Within hybrid DFT (HSE06), substitutional Al on the Si site (Al_Si) in orthorhombic IrPtSi4 [Fddd] (1 out of 16) is found to have a density of states within about 0.4 eV of the Fermi level of 0.203 states/eV per atom.
Substitutional N on the C site (N_C) in tetragonal Hf4ZrC4 [I4/m] (1 out of 16) was studied in hybrid DFT (HSE06), where its density of states within about 0.4 eV of the Fermi level equals 0.234 states/eV per atom.
trigonal NbGe2 [P3212] was studied in DFT (PBEsol), where its density of states within about 0.4 eV of the Fermi level equals 0.356 states/eV per atom.
A neutral Al vacancy (V_Al) (next to 2 Al and 10 Pt) in monoclinic Pt11Al5 [P2/m] (32-atom host supercell) was studied in DFT (PBEsol), where its density of states within about 0.4 eV of the Fermi level equals 0.460 states/eV per atom.
tetragonal MgPd5Zn2 [I4/mmm] was studied in hybrid DFT (HSE06), where its density of states within about 0.4 eV of the Fermi level equals 0.164 states/eV per atom.
Within DFT (LDA), tetragonal VWIr2 [P4/mmm] is found to have a density of states within about 0.4 eV of the Fermi level of 0.816 states/eV per atom.
Within DFT (r2SCAN), trigonal NiSiP2 [P3m1] is found to have a density of states within about 0.4 eV of the Fermi level of 0.357 states/eV per atom.
A neutral Pt-on-Sc antisite in Sc3PtGa5 [P-62m] (27-atom cell) was studied in hybrid DFT (HSE06), where its density of states within about 0.4 eV of the Fermi level equals 0.287 states/eV per atom.
tetragonal NdRhSi3 [I4mm] was studied in LDA+U+SOC, where its density of states within about 0.4 eV of the Fermi level equals 0.316 states/eV per atom, its largest spin moment on one atom equals 2.819 μB and its largest orbital moment on one atom, in size equals 3.378 μB.
Substitutional F on the O site (F_O) (site 3 of 12) in triclinic Sr3LaTa2Fe2O12 [P1] (8.33% F-doped) was studied in r²SCAN+rVV10, where its density of states within about 0.4 eV of the Fermi level equals 0.066 states/eV per atom, its spin polarisation near the Fermi level equals -100 %, its net spin moment of the cell equals 8 μB and its largest spin moment on one atom equals 3.557 μB.
Within DFT (PBEsol), a neutral F self-interstitial (F_i) in cubic CuF3 [Im-3] (32-atom host supercell) (remark: doubtful: the cells may differ in a second way, such as a distortion that only some of them made, so their differences needn't come from the stated change) is found to have a density of states within about 0.4 eV of the Fermi level of 0.520 states/eV per atom.
Within mTASK, neutral Nb on the W site (Nb_W) (next to 4 Nb and 4 W) in rhombohedral Nb3W4 [R-3m] (28-atom host supercell) is found to have a density of states within about 0.4 eV of the Fermi level of 0.562 states/eV per atom.
Within DFT (PBEsol), substitutional Si on the C site (Si_C) in tetragonal YC2 [I4/mmm] (1 out of 16) (remark: doubtful: this method may have relaxed the cell to another structure than the given one) is found to have a density of states within about 0.4 eV of the Fermi level of 0.247 states/eV per atom.
Within r²SCAN+rVV10, triclinic TaW3S3Se5 [P1] is found to have a density of states within about 0.4 eV of the Fermi level of 0.283 states/eV per atom.
Substitutional P on the S site (P_S) (site 2 of 4) in a sheet of TaMo3S4Se4 (1 out of 12) was studied in hybrid DFT (HSE06), where its density of states within about 0.4 eV of the Fermi level equals 0.192 states/eV per atom.
Substitutional Pd on the Co site (Pd_Co) in tetragonal MnCo2CSn [P4/mmm] (1 out of 12) was studied in hybrid DFT (HSE06) (remark: doubtful: the cells may be in different spin or electronic states, so their differences needn't come from the stated change), where its density of states within about 0.4 eV of the Fermi level equals 0.245 states/eV per atom, its spin polarisation near the Fermi level equals -24.27 %, its net spin moment of the cell equals 28.98 μB and its largest spin moment on one atom equals 2.989 μB.